First-principles data

## gas-phase fragmentation of AlH2Cl⁺ to H⁺ and neutral AlHCl
ωB97M-V//ωB97X-D3(BJ) results
remark: not checked against measurements
ΔE_diss(0 K): 6.33 eV

## the gas-phase dissociation LaCl2(NEtMe)⁻ → LaCl(NEtMe)⁻ + Cl
ωB97M-V//ωB97X-D3(BJ) results
remark: not checked against measurements
ΔE_diss(0 K): 5.44 eV

## the gas-phase dissociation RhF2⁺ → RhF⁺ + F
ωB97M-V//ωB97X-D3(BJ) results
remark: not checked against measurements
ΔE_diss(0 K): 2.70 eV

## Cl-atom loss from the weakly bound gas-phase complex HCOCl⁻ to give HCO⁻
ωB97M-V//ωB97X-D3(BJ) results
remark: not checked against measurements
ΔE_diss(0 K): 3.85 eV

## gas-phase dissociation (CF3)2C=CH2⁺ → (CF3)2CCH + H⁺, parent molecule: hexafluoroisobutene
ωB97M-V//ωB97X-D3(BJ) results
remark: not checked against measurements
ΔE_diss(0 K): 7.01 eV

## gas-phase dissociation GeMe2(OMe)⁻ → GeMe2⁻ + OCH3
ωB97M-V//ωB97X-D3(BJ) results
remark: not checked against measurements
ΔE_diss(0 K): 3.66 eV

## the gas-phase dissociation C6F12O⁻ → (CF3)2CFCO⁻ (as loosely held pieces) + C2F5, parent molecule: perfluoro(2-methyl-3-pentanone)
ωB97M-V//ωB97X-D3(BJ) results
remark: not checked against measurements
ΔE_diss(0 K): 2.38 eV

## the gas-phase dissociation ZnMe(NHtBu)⁺ → ZnMe⁺ + NHtBu
ωB97M-V//ωB97X-D3(BJ) results
remark: not checked against measurements
ΔE_diss(0 K): 2.98 eV

## gas-phase dissociation InH2Me⁻ → InHMe⁻ + H
ωB97M-V//ωB97X-D3(BJ) results
remark: not checked against measurements
ΔE_diss(0 K): 2.17 eV

## removal of one neutral bromine atom from POBr⁺ in vacuum to leave PO⁺
ωB97M-V//ωB97X-D3(BJ) results
remark: not checked against measurements
ΔE_diss(0 K): 0.67 eV

## gas-phase dissociation MoCl3(OiPr)⁻ → MoCl3⁻ + OiPr
ωB97M-V//ωB97X-D3(BJ) results
remark: not checked against measurements
ΔE_diss(0 K): 3.28 eV

## H⁻ formation from gas-phase MoO2H⁻ by neutral loss of MoO2
ωB97M-V//ωB97X-D3(BJ) results
remark: not checked against measurements
ΔE_diss(0 K): 4.60 eV

## gas-phase dissociation Ta(OMe)3⁺ → Ta(OMe)2 + OCH3⁺ (rearranged)
ωB97M-V//ωB97X-D3(BJ) results
remark: not checked against measurements; a ground state's spin is unsure
ΔE_diss(0 K): 6.07 eV

## gas-phase dissociation GeMeI3⁺ (rearranged) → GeMeI2 + I⁺
ωB97M-V//ωB97X-D3(BJ) results
remark: not checked against measurements
ΔE_diss(0 K): 3.87 eV

## the gas-phase dissociation TeHMe⁺ → TeMe⁺ + H
ωB97M-V//ωB97X-D3(BJ) results
remark: not checked against measurements
ΔE_diss(0 K): 2.69 eV

## the gas-phase dissociation SnF4(OH2)⁺ (in loosely held pieces) → SnF3(OH2)⁺ + F
ωB97M-V//ωB97X-D3(BJ) results
remark: not checked against measurements; DFT may falsely share the charge between the ion's pieces
ΔE_diss(0 K): 0.98 eV

## the gas-phase dissociation Rh(dmae)⁻ → Rh⁻ + dmae, dmae: 2-dimethylaminoethoxo
ωB97M-V//ωB97X-D3(BJ) results
remark: not checked against measurements; a ground state's spin is unsure; an atom's spin-orbit lowering may be too small
ΔE_diss(0 K): 2.73 eV

## gas-phase dissociation ZnCl2(py)⁻ → ZnCl(py)⁻ (as loosely held pieces) + Cl, py: pyridine
ωB97M-V//ωB97X-D3(BJ) results
remark: not checked against measurements
ΔE_diss(0 K): 4.02 eV

## the gas-phase dissociation TaCl4(OCH2CF3)⁺ (rearranged) → TaCl3(OCH2CF3) + Cl⁺
ωB97M-V//ωB97X-D3(BJ) results
remark: not checked against measurements
ΔE_diss(0 K): 6.83 eV

## gas-phase dissociation SnCl2(OMe)⁺ → SnCl2 + OCH3⁺ (rearranged)
ωB97M-V//ωB97X-D3(BJ) results
remark: not checked against measurements
ΔE_diss(0 K): 0.11 eV

## SiF2(NiPr2)⁻(g) → SiF2⁻(g) + NiPr2(g)
ωB97M-V//ωB97X-D3(BJ) results
remark: not checked against measurements
ΔE_diss(0 K): 3.49 eV

## O⁻ formation from gas-phase PbOF2⁻ by neutral loss of PbF2
ωB97M-V//ωB97X-D3(BJ) results
remark: not checked against measurements
ΔE_diss(0 K): 3.13 eV

## O⁻ formation from gas-phase MnO3Cl⁻ by neutral loss of MnO2Cl
ωB97M-V//ωB97X-D3(BJ) results
remark: not checked against measurements; unsure, as CCSD(T) disagrees; the double hybrid and the other functionals disagree; a ground state's spin is unsure
ΔE_diss(0 K): 5.12 eV

## Mo(NH2)3⁺ + NH2 dissociation channel of isolated Mo(NH2)4⁺
ωB97M-V//ωB97X-D3(BJ) results
remark: not checked against measurements
ΔE_diss(0 K): 3.79 eV